Computed values

amorphous indium gallium oxide (3:1 In:Ga) with one O replaced by N, mean across sites by HISS (remark: a learned potential made the glass; not checked against measurements, and a related check on crystals missed; the sites that gave a value needn't be typical) => energy of the oxygen vacancy filling reaction with half a molecule of N2 (defect charge 0 unfilled and -1 filled, Fermi level at the conduction band minimum, negative if favoured) -0.22 eV
single F-for-O substitution in a low-density model of amorphous InGaZnO4 at 4.75 g/cm³, in place of an O atom that had two Ga neighbors at 1.83 and 1.85 Å and one Zn neighbor at 1.90 Å by HSE06 (relaxed in HSE06) (remark: a learned potential made the glass; not checked against measurements; one site in one model) => energy of the oxygen vacancy filling reaction with half a molecule of F2 (defect charge 0 unfilled and +1 filled, Fermi level at the conduction band minimum, negative if favoured) -4.21 eV, energy of the oxygen vacancy filling reaction with half a molecule of F2 (defect charge +2 unfilled and +1 filled, Fermi level at the conduction band minimum, negative if favoured) -5.00 eV
Cl_O defect in a-In-Ga-Zn-O with a cation ratio of In:Ga:Zn = 1:3:6, mean across sites by HISS (remark: a learned potential made the glass; not checked against measurements) => energy of the oxygen vacancy filling reaction with half a molecule of Cl2 (defect charge 0 unfilled and +1 filled, Fermi level at the conduction band minimum, negative if favoured) -1.73 eV, energy of the oxygen vacancy filling reaction with half a molecule of Cl2 (defect charge +2 unfilled and +1 filled, Fermi level at the conduction band minimum, negative if favoured) -2.86 eV
amorphous indium zinc oxide (5:1 In:Zn) with one O replaced by N, where the host O had one 1.93 Å bond to Zn and two bonds to In of 2.10 and 2.14 Å by HSE06 (relaxed in HSE06) (remark: a learned potential made the glass; not checked against measurements, and a related check on crystals missed; one site in one model) => energy of the oxygen vacancy filling reaction with half a molecule of N2 (defect charge 0 unfilled and -1 filled, Fermi level at the conduction band minimum, negative if favoured) 1.25 eV, energy of the oxygen vacancy filling reaction with half a molecule of N2 (defect charge +2 unfilled and -1 filled, Fermi level at the conduction band minimum, negative if favoured) 2.66 eV
F_O defect in amorphous Ga2O3, at the oxygen site whose three bonds to gallium measured 1.81, 1.89 and 1.90 Å before defect formation by r2SCAN (remark: a learned potential made the glass; not checked against measurements; one site in one model) => energy of the oxygen vacancy filling reaction with half a molecule of F2 (defect charge 0 unfilled and +1 filled, Fermi level at the conduction band minimum, negative if favoured) -3.67 eV, energy of the oxygen vacancy filling reaction with half a molecule of F2 (defect charge +2 unfilled and +1 filled, Fermi level at the conduction band minimum, negative if favoured) -6.17 eV
N_O defect in a-In-Ga-Zn-O with a cation ratio of In:Ga:Zn = 5:1:6, at an O site with original Zn–O bonds of 2.02 and 2.03 Å and In–O bonds of 2.17 and 2.19 Å by HSE06 (remark: a learned potential made the glass; not checked against measurements, and a related check on crystals missed; one site in one model) => energy of the oxygen vacancy filling reaction with half a molecule of N2 (defect charge 0 unfilled and -1 filled, Fermi level at the conduction band minimum, negative if favoured) 1.08 eV, energy of the oxygen vacancy filling reaction with half a molecule of N2 (defect charge +2 unfilled and -1 filled, Fermi level at the conduction band minimum, negative if favoured) 1.61 eV
F_O defect in a-In-Ga-Zn-O with a cation ratio of In:Ga:Zn = 2:3:1, in place of an O atom that had two Ga neighbors at 1.85 and 2.02 Å and one In neighbor at 2.09 Å by DD-PBE0 (remark: a learned potential made the glass; not checked against measurements; one site in one model) => energy of the oxygen vacancy filling reaction with half a molecule of F2 (defect charge 0 unfilled and +1 filled, Fermi level at the conduction band minimum, negative if favoured) -4.11 eV, energy of the oxygen vacancy filling reaction with half a molecule of F2 (defect charge +2 unfilled and +1 filled, Fermi level at the conduction band minimum, negative if favoured) -4.62 eV
amorphous indium gallium oxide (1:1 In:Ga) with one O replaced by N, where the host O had one 1.81 Å bond to Ga and two bonds to In of 2.05 and 2.21 Å by HSE06 (relaxed in HSE06) (remark: a learned potential made the glass; not checked against measurements, and a related check on crystals missed; one site in one model) => energy of the oxygen vacancy filling reaction with half a molecule of N2 (defect charge 0 unfilled and -1 filled, Fermi level at the conduction band minimum, negative if favoured) 1.10 eV, energy of the oxygen vacancy filling reaction with half a molecule of N2 (defect charge +2 unfilled and -1 filled, Fermi level at the conduction band minimum, negative if favoured) 0.91 eV
amorphous indium gallium oxide (1:5 In:Ga) with one O replaced by N, at the oxygen site whose three bonds to gallium measured 1.84, 1.90 and 1.98 Å before defect formation by HSE06 (relaxed in HSE06) (remark: a learned potential made the glass; not checked against measurements, and a related check on crystals missed; one site in one model; includes a lasting rearrangement of the glass) => energy of the oxygen vacancy filling reaction with half a molecule of N2 (defect charge 0 unfilled and -1 filled, Fermi level at the conduction band minimum, negative if favoured) -0.46 eV, energy of the oxygen vacancy filling reaction with half a molecule of N2 (defect charge +2 unfilled and -1 filled, Fermi level at the conduction band minimum, negative if favoured) -0.87 eV
N_O defect in a-In-Ga-Zn-O with a cation ratio of In:Ga:Zn = 1:2:1, in place of an O atom that had two Ga neighbors at 1.84 and 1.87 Å and one Zn neighbor at 2.33 Å by HSE06 (relaxed in HSE06) (remark: a learned potential made the glass; not checked against measurements, and a related check on crystals missed; one site in one model) => energy of the oxygen vacancy filling reaction with half a molecule of N2 (defect charge 0 unfilled and -1 filled, Fermi level at the conduction band minimum, negative if favoured) 0.36 eV, energy of the oxygen vacancy filling reaction with half a molecule of N2 (defect charge +2 unfilled and -1 filled, Fermi level at the conduction band minimum, negative if favoured) 0.17 eV
N_O defect in a-In-Ga-Zn-O with a cation ratio of In:Ga:Zn = 2:1:3, O site with bonds of 1.86 Å to Ga, 1.99 and 2.07 Å to Zn and 2.24 Å to In before substitution by r2SCAN (remark: a learned potential made the glass; not checked against measurements, and a related check on crystals missed; one site in one model) => energy of the oxygen vacancy filling reaction with half a molecule of N2 (defect charge 0 unfilled and -1 filled, Fermi level at the conduction band minimum, negative if favoured) 0.14 eV
amorphous gallium zinc oxide (1:5 Ga:Zn) with one O replaced by Cl, mean across sites by HISS (remark: a learned potential made the glass; not checked against measurements) => energy of the oxygen vacancy filling reaction with half a molecule of Cl2 (defect charge 0 unfilled and +1 filled, Fermi level at the conduction band minimum, negative if favoured) -1.45 eV, energy of the oxygen vacancy filling reaction with half a molecule of Cl2 (defect charge +2 unfilled and +1 filled, Fermi level at the conduction band minimum, negative if favoured) -3.11 eV
N on O's site in amorphous In-Zn oxide (In:Zn = 1:2), at an O site originally bonded to Zn at 1.86 Å, Zn at 1.90 Å, Zn at 1.90 Å by HSE06 (relaxed in HSE06) (remark: a learned potential made the glass; not checked against measurements, and a related check on crystals missed; one site in one model) => energy of the oxygen vacancy filling reaction with half a molecule of N2 (defect charge 0 unfilled and -1 filled, Fermi level at the conduction band minimum, negative if favoured) 1.32 eV, energy of the oxygen vacancy filling reaction with half a molecule of N2 (defect charge +2 unfilled and -1 filled, Fermi level at the conduction band minimum, negative if favoured) 0.87 eV
Cl on O's site in amorphous In-Zn oxide (In:Zn = 1:3), at an O site originally bonded to In at 2.08 Å, In at 2.11 Å, Zn at 2.15 Å, In at 2.35 Å by r2SCAN (remark: a learned potential made the glass; not checked against measurements; one site in one model) => energy of the oxygen vacancy filling reaction with half a molecule of Cl2 (defect charge 0 unfilled and +1 filled, Fermi level at the conduction band minimum, negative if favoured) -1.60 eV, energy of the oxygen vacancy filling reaction with half a molecule of Cl2 (defect charge +2 unfilled and +1 filled, Fermi level at the conduction band minimum, negative if favoured) -0.64 eV
amorphous gallium zinc oxide (5:1 Ga:Zn) with one O replaced by F, at the oxygen site whose three bonds to gallium measured 1.84, 1.92 and 1.96 Å before defect formation by HSE06 (remark: a learned potential made the glass; not checked against measurements; one site in one model) => energy of the oxygen vacancy filling reaction with half a molecule of F2 (defect charge 0 unfilled and +1 filled, Fermi level at the conduction band minimum, negative if favoured) -4.29 eV, energy of the oxygen vacancy filling reaction with half a molecule of F2 (defect charge +2 unfilled and +1 filled, Fermi level at the conduction band minimum, negative if favoured) -4.58 eV
N on O's site in amorphous In-Ga-Zn oxide (In:Ga:Zn = 2:1:1), at an O site originally bonded to Ga at 1.83 Å, Ga at 1.88 Å, In at 2.12 Å by DD-PBE0 (remark: a learned potential made the glass; not checked against measurements, and a related check on crystals missed; one site in one model) => energy of the oxygen vacancy filling reaction with half a molecule of N2 (defect charge 0 unfilled and -1 filled, Fermi level at the conduction band minimum, negative if favoured) -0.31 eV, energy of the oxygen vacancy filling reaction with half a molecule of N2 (defect charge +2 unfilled and -1 filled, Fermi level at the conduction band minimum, negative if favoured) -0.44 eV
N_O defect in a-In-Ga-Zn-O with a cation ratio of In:Ga:Zn = 1:1:2, O site with bonds of 1.92 Å to Ga, 1.94 and 2.03 Å to Zn and 2.20 Å to In before substitution by HSE06 (remark: a learned potential made the glass; not checked against measurements, and a related check on crystals missed; one site in one model) => energy of the oxygen vacancy filling reaction with half a molecule of N2 (defect charge 0 unfilled and -1 filled, Fermi level at the conduction band minimum, negative if favoured) 0.03 eV, energy of the oxygen vacancy filling reaction with half a molecule of N2 (defect charge +2 unfilled and -1 filled, Fermi level at the conduction band minimum, negative if favoured) 0.04 eV
amorphous indium zinc oxide (1:1 In:Zn) with one O replaced by F, in place of an O atom that was bonded to four In atoms at 2.08, 2.09, 2.26 and 2.33 Å by DD-PBE0 (remark: a learned potential made the glass; not checked against measurements; one site in one model) => energy of the oxygen vacancy filling reaction with half a molecule of F2 (defect charge +2 unfilled and +1 filled, Fermi level at the conduction band minimum, negative if favoured) -4.35 eV
N_O defect in a-In-Ga-Zn-O with a cation ratio of In:Ga:Zn = 4:1:1, O site with Ga–O = 2.07 Å and In–O = 2.18, 2.19, 2.20 Å before defect formation by HSE06 (relaxed in HSE06) (remark: a learned potential made the glass; not checked against measurements, and a related check on crystals missed; one site in one model) => energy of the oxygen vacancy filling reaction with half a molecule of N2 (defect charge +2 unfilled and -1 filled, Fermi level at the conduction band minimum, negative if favoured) 1.93 eV
F_O defect in a-In-Ga-Zn-O with a cation ratio of In:Ga:Zn = 1:4:1, in place of an O atom that had two Ga neighbors at 1.83 and 1.87 Å and one In neighbor at 2.25 Å by HISS (remark: a learned potential made the glass; not checked against measurements; one site in one model) => energy of the oxygen vacancy filling reaction with half a molecule of F2 (defect charge 0 unfilled and +1 filled, Fermi level at the conduction band minimum, negative if favoured) -4.20 eV, energy of the oxygen vacancy filling reaction with half a molecule of F2 (defect charge +2 unfilled and +1 filled, Fermi level at the conduction band minimum, negative if favoured) -5.81 eV
N_O defect in a-In-Ga-Zn-O with a cation ratio of In:Ga:Zn = 3:1:1, in place of an O atom that was bonded to four In atoms at 2.12, 2.24, 2.34 and 2.37 Å by HISS (remark: a learned potential made the glass; not checked against measurements, and a related check on crystals missed; one site in one model) => energy of the oxygen vacancy filling reaction with half a molecule of N2 (defect charge 0 unfilled and -1 filled, Fermi level at the conduction band minimum, negative if favoured) 0.22 eV, energy of the oxygen vacancy filling reaction with half a molecule of N2 (defect charge +2 unfilled and -1 filled, Fermi level at the conduction band minimum, negative if favoured) 0.82 eV
amorphous indium gallium oxide (2:1 In:Ga) with one O replaced by Cl, in place of an O atom that was bonded to four In atoms at 2.08, 2.14, 2.15 and 2.40 Å by HISS (remark: a learned potential made the glass; not checked against measurements; one site in one model) => energy of the oxygen vacancy filling reaction with half a molecule of Cl2 (defect charge 0 unfilled and +1 filled, Fermi level at the conduction band minimum, negative if favoured) -1.08 eV, energy of the oxygen vacancy filling reaction with half a molecule of Cl2 (defect charge +2 unfilled and +1 filled, Fermi level at the conduction band minimum, negative if favoured) -1.37 eV
N_O defect in a-In-Ga-Zn-O with a cation ratio of In:Ga:Zn = 5:1:3, O site with Zn–O = 2.10 Å and In–O = 2.10, 2.12, 2.33 Å before defect formation by HSE06 (relaxed in HSE06) (remark: a learned potential made the glass; not checked against measurements, and a related check on crystals missed; one site in one model) => energy of the oxygen vacancy filling reaction with half a molecule of N2 (defect charge 0 unfilled and -1 filled, Fermi level at the conduction band minimum, negative if favoured) 0.80 eV, energy of the oxygen vacancy filling reaction with half a molecule of N2 (defect charge +2 unfilled and -1 filled, Fermi level at the conduction band minimum, negative if favoured) 1.22 eV
F_O defect in a-In-Ga-Zn-O with a cation ratio of In:Ga:Zn = 1:3:2, in place of an O atom that had two Ga neighbors at 1.82 and 1.83 Å and one Zn neighbor at 1.99 Å by HISS (remark: a learned potential made the glass; not checked against measurements; one site in one model) => energy of the oxygen vacancy filling reaction with half a molecule of F2 (defect charge 0 unfilled and +1 filled, Fermi level at the conduction band minimum, negative if favoured) -3.59 eV, energy of the oxygen vacancy filling reaction with half a molecule of F2 (defect charge +2 unfilled and +1 filled, Fermi level at the conduction band minimum, negative if favoured) -6.20 eV
N on O's site in amorphous In-Ga-Zn oxide (In:Ga:Zn = 2:1:2), at an O site originally bonded to Ga at 1.78 Å, Ga at 1.91 Å, In at 2.15 Å by r2SCAN (remark: a learned potential made the glass; not checked against measurements, and a related check on crystals missed; one site in one model) => energy of the oxygen vacancy filling reaction with half a molecule of N2 (defect charge 0 unfilled and -1 filled, Fermi level at the conduction band minimum, negative if favoured) 1.21 eV, energy of the oxygen vacancy filling reaction with half a molecule of N2 (defect charge +2 unfilled and -1 filled, Fermi level at the conduction band minimum, negative if favoured) 2.06 eV
amorphous indium zinc oxide (2:1 In:Zn) with one O replaced by N, at the oxygen site whose three bonds to indium measured 2.04, 2.05 and 2.11 Å before defect formation by HSE06 (remark: a learned potential made the glass; not checked against measurements, and a related check on crystals missed; one site in one model) => energy of the oxygen vacancy filling reaction with half a molecule of N2 (defect charge 0 unfilled and -1 filled, Fermi level at the conduction band minimum, negative if favoured) 1.55 eV, energy of the oxygen vacancy filling reaction with half a molecule of N2 (defect charge +2 unfilled and -1 filled, Fermi level at the conduction band minimum, negative if favoured) 1.73 eV
N_O defect in amorphous In2O3, in place of an O atom that was bonded to four In atoms at 2.06, 2.13, 2.21 and 2.44 Å by r2SCAN (remark: a learned potential made the glass; not checked against measurements, and a related check on crystals missed; one site in one model) => energy of the oxygen vacancy filling reaction with half a molecule of N2 (defect charge 0 unfilled and -1 filled, Fermi level at the conduction band minimum, negative if favoured) 1.20 eV
amorphous indium gallium oxide (1:2 In:Ga) with one O replaced by F, host O site with Ga/In/In/Ga neighbours originally at 1.85/2.12/2.19/2.21 Å by HISS (remark: a learned potential made the glass; not checked against measurements; one site in one model) => energy of the oxygen vacancy filling reaction with half a molecule of F2 (defect charge 0 unfilled and +1 filled, Fermi level at the conduction band minimum, negative if favoured) -4.08 eV, energy of the oxygen vacancy filling reaction with half a molecule of F2 (defect charge +2 unfilled and +1 filled, Fermi level at the conduction band minimum, negative if favoured) -5.68 eV
amorphous gallium zinc oxide (2:1 Ga:Zn) with one O replaced by F, at an O site with original Ga–O bonds of 1.85 and 2.03 Å and Zn–O bonds of 2.12 and 2.15 Å by HSE06 (relaxed in HSE06) (remark: a learned potential made the glass; not checked against measurements; one site in one model) => energy of the oxygen vacancy filling reaction with half a molecule of F2 (defect charge 0 unfilled and +1 filled, Fermi level at the conduction band minimum, negative if favoured) -4.16 eV, energy of the oxygen vacancy filling reaction with half a molecule of F2 (defect charge +2 unfilled and +1 filled, Fermi level at the conduction band minimum, negative if favoured) -4.89 eV